Within r²SCAN+rVV10 shifted to the HSE06 gap, BaYAgTe3 in Cmcm is found to have a refractive index n along [100] at λ = 589 nm of 3.18, a refractive index along the b axis at 589 nm of 3.18 and an index of refraction for c-polarized light (589 nm) of 3.20.